Simulation summary

## VSSe, freestanding sheet
HSE06 results
remark: doubtful
ionization potential: 6.67 eV

## HfZrS4, sheet
optB86b-vdW results
ionization potential: 6.56 eV